At the r²SCAN level, Ca2Pd2Cd [Immm] shows a magnetization M of 0.00 Bohr magnetons per atom. According to r²SCAN, inverse spinel magnesium gallate [Imma, No. 74] has a magnetization M of 0.00 Bohr magnetons per atom. At the r²SCAN+rVV10 level, trigonal thallium pyrovanadate [P-3m1, No. 164] shows a magnetization M of 0.00 Bohr magnetons per atom. At the PBEsol level, Y2RhIr [Fm-3m] shows a magnetization M of 0.00 Bohr magnetons per atom. According to r²SCAN, Li3Rh [Fm-3m] has a magnetization M of 0.00 Bohr magnetons per atom. According to r²SCAN, cubic Sc2BeAl [Fm-3m, No. 225] has a magnetization M of 0.00 Bohr magnetons per atom. According to r²SCAN+rVV10, EuCl2 [Fm-3m] has a magnetization M of 2.33 Bohr magnetons per atom. At the r²SCAN+rVV10 level, tetragonal Ni6SnSe2 [I-4m2, No. 119] (remark: the magnetic order is undecided) shows a magnetization M of 0.04 Bohr magnetons per atom.